DFT results

Compound; Symmetry; Case; Method; Remark; Result
amorphous In₂O₃; -; "O atom (bonded to 3 In; 3.56 Å from the defect) at an O vacancy with one H 2.8 Å away (charge -1; as H on metal; the missing O was bonded to 4 In; the metals nearest to the vacant site are In at 1.8 Å, In at 2.1 Å, In at 2.1 Å, In at 2.6 Å and In at 3.7 Å)"; DFT (r2SCAN); "such values missed their lab check; a learned potential made the glass; it may ionize in a larger cell; metals trap two of the electrons, and in HSE06 such forms are almost never as stable as charge +1"; "¹⁷O quadrupole coupling constant (C_Q) 4.64 MHz; electric field gradient asymmetry parameter 0.58"
V_O–2H complex near the interface of SiO₂ on the polar Al₀.₂₅Ga₀.₇₅N faces; -; within amorphous SiO₂, 1.0 Å from interface 1 (Al₀.₂₅Ga₀.₇₅N (0001), metal face, against SiO₂); DFT (r2SCAN); "one site in one model; shallow levels aren't counted; the passivant doesn't stay bonded at the defect; includes a wider rearrangement of the stack"; "charge state with minimum formation energy at the Al₀.₂₅Ga₀.₇₅N VBM 4 e; charge state with the lowest formation energy for EF at the CBM of Al₀.₂₅Ga₀.₇₅N 0.00 e"
amorphous In-Zn-O with In:Zn = 1:2; -; "O atom (bonded to 2 In and 2 Zn; to 3 In and 2 Zn without the defect; 3.37 Å from the defect) at an O vacancy with two H 4.3 Å away (charge 0; as two H on metals; the missing O was bonded to 4 In; the metals nearest to the vacant site are In at 2.2 Å, In at 2.7 Å, In at 2.7 Å, In at 2.9 Å and Zn at 3.0 Å)"; DFT (r2SCAN); "not checked against measurements; a learned potential made the glass; includes a lasting rearrangement of the glass; with the core hole its sign may differ"; "ΔEB(O 1s, initial state) with respect to the pristine-film O average 0.03 eV; initial-state contribution to the O 1s binding energy shift, referenced to the same atom with no defect present -0.22 eV"
alpha-Al₂O₃; R3̄c, rhombohedral; Cuᵢ-Ca_Al complex, charge +1, spin 1/2, about C1 symmetry, nucleus: O with 4 Al at 1.88 to 2.09 Å and 1 Cu at 2.02 Å, 2.02 Å from the atom with the most spin; PBEsol on HSE06 geometries; -; "isotropic hyperfine parameter a for ¹⁷O -10.9 MHz; A_dip(¹⁷O) (A∥ = A_iso + 2A_dip) -7.79 MHz; eQV_zz/h at the ¹⁷O nucleus 1.68 MHz; Voronoi spin population of the atom 0.040 electrons"
amorphous Ga-Zn-O with Ga:Zn = 1:2; -; O atom (bonded to 2 Ga and 1 Zn at 1.88 to 1.94 Å), defect-free quenched configuration #4; DFT (r2SCAN); "such values missed their lab check; a learned potential made the glass"; "¹⁷O quadrupole coupling constant (C_Q) 5.36 MHz; electric field gradient asymmetry parameter 0.23"
SiH3(NMe2) adsorbed on hydroxylated MgO(111), with 13.1 bridging OH per nm²; -; adsorbed without dissociation, 1.09/nm²; r2SCAN+rVV10; not checked against measurements; ΔE_ads (negative means binding) -0.46 eV
amorphous In-Ga-Zn-O (In:Ga:Zn = 3:2:1); -; O atom (bonded to 4 In and 1 Zn at 2.20 to 2.40 Å), defect-free quenched configuration #3; HSE06 on r2SCAN geometries; "such values missed their lab check; a learned potential made the glass"; ¹⁷O quadrupole coupling constant (C_Q) -1.78 MHz
reaction Ir(CH2CHCHCH2)(Cp)* → Ir(CH2CHCHCH2)* + (Cp)* on Ir(111) precovered with 5.6 NH per nm²; -; slab area 1.61 × 10⁻¹⁴ cm² per cell; RPBE//rev-vdW-DF2; "the layer has a lower arrangement that the search missed; counts from the reactant's rearranged layer; the top may be too high, as its layer is in a higher form than the reactant's; the search may have missed a lower arrangement of the layer; DFT didn't follow the whole path"; transition-state energy relative to the gas-phase reactant 3.24 eV
amorphous In-Ga-Zn-O (In:Ga:Zn = 1:3:6); -; "O atom (bonded to 2 Ga and 1 Zn; 3.73 Å from the defect) at interstitial H (charge -1; as H on metal; nearest metals Zn at 1.6 Å, Zn at 1.7 Å, Zn at 2.8 Å, Zn at 2.8 Å and Ga at 2.9 Å)"; HSE06 on r2SCAN geometries; "such values missed their lab check; a learned potential made the glass; usually not the lowest form at this charge; includes a lasting rearrangement of the glass"; ¹⁷O quadrupole coupling constant (C_Q) 6.21 MHz
rutile (TiO₂); -; As_O defect, at the chemical-potential limit giving the lowest formation energy, Δμ(As) = 0 eV, Δμ(O) = -3.71 eV (elemental references); r2SCAN with HSE06 band edges; "an unsure finite-size correction; not checked against measurements"; formation energy E_f of the defect with charge +7 for a Fermi level at the top of the valence band -13.80 eV
HF-exposed hydroxylated m-ZrO₂(001) (starting surface 7.5 bridging OH/nm², HF uptake 7.5 per nm²); -; reaction HF(g) → HF(surface, split or whole), periodic surface cell, 1.07 nm² in area; HSE06//r2SCAN+rVV10; "not checked against measurements; a rebuilt layer, which a real surface needn't reach"; "mean energy change of the reaction on going from zero to this coverage -1.17 eV; incremental reaction energy, averaged from 5.6 per nm² up to this coverage -0.98 eV"
reaction Rh(cod)(Cp)* + O* → Rh(cyclo[CCHCHCHCH])(cod)* + OH* on Rh(111) precovered with 7.6 O per nm²; -; 1.57 nm² cell, cod: 1,5-cyclooctadiene; harmonic transition-state theory on r2SCAN+rVV10//rev-vdW-DF2; "the same calculation in rev-vdW-DF2 missed its lab check on clean surfaces' barriers; the layer rearranges into a higher form than its reference, and a lower one may exist; the layer has a lower arrangement that the search missed; the search may have missed a lower arrangement of the layer; the slab's lower magnetic state isn't used; may be too fast, as any rise to the separated fragments isn't counted"; "common logarithm of the rate constant of the forward reaction in s⁻¹ per site, at 200 °C and unit coverages 6.5; common logarithm of the rate constant of the forward reaction in s⁻¹ per site, at 300 °C and unit coverages 7.7; common logarithm of the rate constant of the forward reaction in s⁻¹ per site, at 400 °C and unit coverages 8.5"